Computed values

With HSE06 on r2SCAN geometries, we obtain for an O atom (bonded to 1 Ga and 3 Zn; 3.77 Å from the defect) at interstitial H (charge -1; as a hydroxyl; nearest metals In at 2.6 Å, In at 2.7 Å, In at 2.8 Å, In at 2.8 Å and Zn at 3.1 Å) in amorphous 4:2:3 indium-gallium-zinc oxide (remark: such values missed their lab check; a learned potential made the glass; it may ionize in a larger cell; metals trap two of the electrons, and in HSE06 such forms are almost never as stable as charge +1; includes a lasting rearrangement of the glass) a ¹⁷O NMR quadrupolar coupling parameter C_Q of 2.94 MHz.
Calculations on the reaction NH* + O* → OH* + N* on Al-terminated θ-CuAl2(001) with harmonic transition-state theory on rev-vdW-DF2 (remark: this method missed its lab check on barriers) yield a lg(kf/s⁻¹) at 200 °C, site-normalised, unit coverages of -6.4, a lg(kf/s⁻¹) at 300 °C, site-normalised, unit coverages of -3.0, a lg(kf/s⁻¹) at 400 °C, site-normalised, unit coverages of -0.7 and a log₁₀(k_−1/s⁻¹), reverse step, per site with θ = 1 for each reacting adsorbate, T = 300 °C of 8.0.
Calculations on the reaction Zr-O + H2 → Zr-H + H-O of one molecule with one Zr-O bond in glassy ZrO2 (at one 2.07 Å bond picked for a low transition state, with the attacked Zr bonded to 6 O, and the leaving O to 3 Zr at angles of 126° and 129° to the bond) with rev-vdW-DF2 on r2SCAN+rVV10 geometries (remark: barely checked against measurements; a learned potential made the glass; other bonds change too; probably about 0.2 eV too low, to judge by coupled cluster on molecules; the search is unsure in glasses with a metal; the attacked bond doesn't fully break; a higher saddle may lie on the way) yield a transition-state energy relative to the gas-phase molecule and pristine glass of 0.92 eV and an activation energy relative to the molecule's lowest-energy state next to the bond of 0.37 eV.
With r2SCAN, we obtain for Cu in solid solution in tantalum hemicarbide in P-3m1, trigonal (rich limits set by the pure elements or spontaneous vacancies, ignoring other compounds) (remark: not checked against measurements) an equilibrium activation energy for diffusion by the interstitial mechanism, relative to its most stable site (Ta-rich limit) of 4.02 eV and an equilibrium activation energy for diffusion by the interstitial mechanism, relative to its most stable site (C-rich limit) of 5.12 eV.
With TASK on r2SCAN geometries, we obtain for C-substituted Ge (Fd-3m, dopant site fraction 3.12%, dopant density 1.4×10²¹ cm⁻³) (periodic array of neutral dopants, at the undoped r2SCAN lattice, no spin-orbit coupling, conduction band edge taken at L) (remark: not checked against measurements; other states lie between the host-like edges) an energy separation of filled and empty bands in the doped crystal at the calculated k-points of 0.145 eV.
Calculations on the gas-phase reaction ZrCp(NEtMe)3 → ZrCp(NEtMe)2 + NEtMe with a collision-limit estimate on ωB97M(2)//PBE0-D3(BJ) (remark: not checked against measurements) yield an upper-bound log10 k(p→∞) at 200 °C, with k in s⁻¹ of -18.0, an upper-bound log10 k(p→∞) at 300 °C, with k in s⁻¹ of -11.3 and an upper-bound log10 k(p→∞) at 400 °C, with k in s⁻¹ of -6.6.
Calculations on the reaction O-H* + HfCl4 → O-HfCl3* + HCl at a full inhibitor layer of butyltrihydroxysilane (bound by Si(nBu)(OH)3 + H* → SiC4H11O2* + H2O; 2.8 per nm²) on amorphous SiO2 with 4.1 OH/nm² (1.45 nm² cell, gas at 10 Pa) with transition-state theory on optB88-vdW//r2SCAN+rVV10 (remark: not checked against measurements; one patch of a glass that a learned potential made; the slab has a lower form; with estimated vibrations) yield a common logarithm of the net per-site reaction rate in s⁻¹ at 150 °C, competition from other reactions ignored of -1.9, a common logarithm of the net per-site reaction rate in s⁻¹ at 250 °C, competition from other reactions ignored of 0.8 and a common logarithm of the net per-site reaction rate in s⁻¹ at 350 °C, competition from other reactions ignored of 2.3.
Calculations on Re_i in diamond cubic silicon (charge 0, spin 1/2, about D2 symmetry, nucleus: Si with 4 Si at 2.35 to 2.39 Å and 1 Re at 2.72 Å, 2.72 Å from the atom with the most spin, mean of 2 alike, the higher in isotropic coupling's size of 2 such) with DD-PBE0 on HSE06 geometries (remark: sensitive to the k-mesh; rough, as it's sensitive to the k-mesh; the isotropic part lacks core polarization) yield an isotropic part of the ²⁹Si hyperfine tensor of 14.0 MHz and a b(²⁹Si) (A∥ = a + 2b) of -0.49 MHz.